First-principles data

[DFT (r2SCAN)] polar orthorhombic (Pca21) ZrO2 with Gd on 6.25% of the cation sites, Ce on 3.12% of the cation sites and compensating vacancies on 1.56% of the O sites, stress-free, one quasi-random Zr29Gd2CeO63 cell, uniform polarization reversal with oxygen crossing the cation planes, through Pbcm (remark: the same calculation in r2SCAN+rVV10 missed its lab check; real films switch at far lower fields): intrinsic coercive field for forward switching, from the steepest slope of the energy path = 14.2 MV/cm, intrinsic coercive field from the maximum slope of the switching path, backward = 17.5 MV/cm
[DFT (PBEsol)] β-Si3N4(0001) functionalized with NH2 at 6.0/nm² and NH at 6.0/nm², band of the bend of NH bonded to two Si (the highest in wavenumber of 3 such; one mode per cell) at the reacting site after the step N-H* + SiMe3Cl → N-SiMe2Cl* + CH4, cell area 1.5 nm² (remark: such values missed their lab check in r2SCAN+rVV10; the product may have lower forms): vibrational frequency in the harmonic approximation = 1254 cm⁻¹
[PBEsol at r2SCAN's lattice] IGZO [P2/m], complex of the O vacancy and a Si dopant on a Ga site, ordered rows of Ga and Zn, defect charge +1, C1 (pseudo-Cs) symmetry: ⟨d(Si–O)⟩ over 4 O neighbors of the defect Si = 1.656 Å
[harmonic transition-state theory on RPBE//rev-vdW-DF2] the reaction Mo(PhEt)* → Mo(cyclo[C(CHCH3)CHCHCHCHCH])* + H* on Mo(110), PhEt: ethylbenzene: log10 of the forward rate constant in s⁻¹ at 200 °C = 6.2, log10 of the forward rate constant in s⁻¹ at 300 °C = 7.3, log10 of the forward rate constant in s⁻¹ at 400 °C = 8.1, log10 of the reverse rate coefficient in s⁻¹ per surface site at 300 °C, for unit coverages of the reacting species = 5.8
[HSE06 on r2SCAN+rVV10 geometries] Zn-doped, O-deficient tetragonal ZrO2 (P42/nmc) with Zn on 3.12% of cation sites and compensating vacancies on 1.56% of O sites, epitaxial constraint: polar phase (111), biaxial strain 0%, orientation of lowest energy for this phase, 1 SQS, Zr31ZnO63 (remark: not checked against measurements): calculated VBM–CBM gap (counting any defect levels) = 5.57 eV
[r2SCAN-D4//ωB97X-D3(BJ)] dissociative electron attachment to gas-phase InHF2 yielding H⁻ and InF2 (remark: not checked against measurements): thermodynamic threshold energy at 0 K = 2.10 eV
[harmonic transition-state theory on optB88-vdW//rev-vdW-DF2] the reaction AlH(CH3)* → AlH* + CH3* on Al-terminated RuAl(100) (remark: the same calculation in rev-vdW-DF2 missed its lab check on barriers): log10 of the forward rate constant in s⁻¹ at 200 °C = 8.8, log10 of the forward rate constant in s⁻¹ at 300 °C = 9.5, log10 of the forward rate constant in s⁻¹ at 400 °C = 10.0, log10 of the reverse rate coefficient in s⁻¹ per surface site at 300 °C, for unit coverages of the reacting species = 9.8
[ωB97M-V//ωB97X-D3(BJ)] gas-phase dissociative ionization e⁻ + AlH(OSiMe3) → Al(OSiMe3) + H⁺ + 2 e⁻ (remark: not checked against measurements): thermodynamic threshold energy at 0 K = 14.74 eV
[HSE06 ΔSCF on r2SCAN+rVV10 geometries] aminated m-HfO2(001) with 3.8 bridging NH2/nm² and 3.8 bridging OH/nm², surface Hf atom (bonded to 6 O; 1.7 Å below the adsorbate-free surface's top heavy atom) beside reacted SiMe3Cl (split into C3H9Si (on N) and Cl (on Hf)), surface coverage 0.95 nm⁻² (remark: its lab check passed, but had no case like this; the surface is metastable, as it has a lower form; other products may be lower; less sure for a transition metal in a compound): ΔEB(Hf 4f7/2) relative to the substrate line = 0.07 eV
[DFT (PBEsol)] scandium trialuminide [Pm-3m], randomly placed interstitial H atoms, 12.0 per 100 host sites, initial site from a DFT search (remark: the interstitials may not be on their most stable site): smallest nearest-neighbour separation between hydrogen atoms = 2.00 Å, shortest H–Sc distance = 1.92 Å, shortest H–Al distance = 1.79 Å, smallest nearest-neighbour separation between scandium atoms = 3.86 Å, shortest Sc–Al distance = 2.74 Å, smallest nearest-neighbour separation between aluminum atoms = 2.60 Å
[PBE0-D3(BJ)//ωB97X-D3(BJ)] gas-phase dissociative electron attachment e⁻ + WO2H(OiPr) → WO2H + OiPr⁻ (remark: not checked against measurements): thermodynamic threshold energy at 0 K = 3.40 eV
[PBEsol ΔSCF on r2SCAN+rVV10 geometries] amorphous Al2O3 with 7.2 F per nm², O atom (bonded to H and C, and to Al of the surface) of intact adsorbed iPrOH, coverage 0.90 per nm² (remark: not checked against measurements; one small patch, and a learned potential made the glass; the surface is metastable, as it has a lower form): core-level O 1s binding-energy shift (relative to O bonded to H and C in gaseous iPrOH) = 2.18 eV
[rev-vdW-DF2] hydrogen-terminated silicon (111) surface with a single hydrogen atom on every outermost silicon atom, ordered monolayer of the alkyne C12H5F17 (Si-H* + R-C≡CH → Si-CH=CHR*, R = 1H,1H,2H,2H-perfluorodecyl), 3.13 molecules/nm², 2 per cell (remark: not checked against measurements): grafting energy per molecule from the vapour onto the ungrafted surface (favourable when negative) = -2.73 eV, energy change per unit area on reaction of the gas with the uncoated surface (negative if energy is released) = -8.5 eV/nm²
[optB88-vdW//r2SCAN+rVV10] bare Ru(0001), reaction HexSH → C6H13S* + H* (by S-H scission; HexSH = hexanethiol), 1.01 nm² cell (remark: r2SCAN+rVV10 missed its lab check on barriers; a lower path may exist): transition-state energy relative to the adsorbed state = 0.19 eV, ETS − E(separated reactants) = -1.77 eV
[r2SCAN+rVV10//rev-vdW-DF2] Ni(CO)2 on Ni(111) (remark: the same calculation in rev-vdW-DF2 missed its lab check): formation energy referenced to solid Ni and gas-phase CH4, H2O and H2 = 3.13 eV
[PBEsol ΔSCF on r2SCAN+rVV10 geometries] amorphous SiO2 with 4.1 OH per nm², N atom (in C2H8NSi; bonded to 2 C and Si; accepting an H bond from O) of the adsorbed product of the step O-SiH(NMe2)2* → O-SiH2(NMe2)* + MeN=CH2 (earlier: SiH(NMe2)3 binds at O-H and loses NMe2 as HNMe2), coverage 0.69 per nm² (remark: not checked against measurements; one small patch, and a learned potential made the glass; the surface is metastable, as it has a lower form; the product may have lower forms): EB(N 1s) − EB(N 1s, N bonded to 2 C and Si in gas-phase SiH(NMe2)3) = 1.04 eV
[PBE0-D3(BJ) on r2SCAN+rVV10 geometries] organosilicate glass (SiCOH) with two methyl groups to three Si (modelled as Si27C18O45H54), reaction Si-O + HF → Si-F + H-O of one molecule with one Si-O bond, at one 1.63 Å bond picked as typical, with the attacked Si bonded to 3 O and 1 C, and the leaving O to 2 Si at an angle of 145° to the bond (remark: barely checked against measurements; the glass is a bond-switching model; probably about 0.2 eV too low, to judge by coupled cluster on molecules): barrier height ΔE‡ relative to the infinitely separated molecule and glass = 1.06 eV, barrier to reaction from the molecule's energetically most favourable state beside the bond = 1.38 eV
[ωB97M-V//PBE0-D3(BJ)] gas-phase reaction Al(N(CH3)2)2(Me-amd) → Al(CH3NC(CH2)NCH3)(N(CH3)2) + HN(CH3)2, Me-amd: N,N'-dimethylacetamidinate (remark: this method missed its lab check on main-group barriers; the saddle lies below the separated products): ΔH‡_298 (single step) = 171.3 kJ mol⁻¹
[hybrid DFT (HSE06)] 4H-silicon carbide [P63mc], complex of an O interstitial and a Cl dopant on a C site, 4H polytype, charge 0, spin 1/2, on the quasi-cubic site of C, about Cs symmetry, nucleus: Si with 3 C at 1.85 Å, 1 Cl at 2.21 Å and 2 Si at 2.59 Å, with the most spin: atomic spin population (Voronoi partitioning) = 0.337 electrons, local s-channel spin population (PAW-sphere projection) = 0.021 electrons, PAW-sphere p spin population of the atom = 0.133 electrons, atomic d spin population ρd (PAW sphere) = 0.018 electrons
[ωB97M-V//ωB97X-D3(BJ)] removal of CF3 from gaseous C7F8 to leave C6F5, parent molecule: octafluorotoluene (remark: not checked against measurements): bond dissociation energy at 0 K = 4.70 eV
[r2SCAN on r2SCAN+rVV10 geometries] Cu(111) (clean surface), Cl atom (bonded to Mo) of intact adsorbed MoCl5, surface coverage 1.14 nm⁻²: Bader effective charge of chlorine in the ground state = -0.50 e
[PBE0-D3(BJ) on r2SCAN+rVV10 geometries] fluorosilicate glass (SiOF) with 7% F (modelled as Si36F8O68), one Xe atom, at one cell's lowest site, centred 2.98 Å from the nearest atom of the undisturbed glass, closest contact Xe to F 3.19 Å (remark: not checked against measurements; the glass is a bond-switching model): incorporation energy relative to the isolated gas species (negative if bound) = -0.22 eV
[r2SCAN-D4//ωB97X-D3(BJ)] electron-induced dipolar dissociation of gaseous Sc(NH2)2 into Sc(NH2)⁺ and NH2⁻ (remark: not checked against measurements): thermodynamic threshold energy at 0 K = 9.25 eV
[PBE0-D3(BJ)//ωB97X-D3(BJ)] ScCl3 + SiCl2 → Sc(SiCl3)Cl2 (insertion, gas phase) (remark: the same calculation in ωB97M-V missed its lab check on transition metals' reaction enthalpies): enthalpy of reaction at 298 K = -98.0 kJ mol⁻¹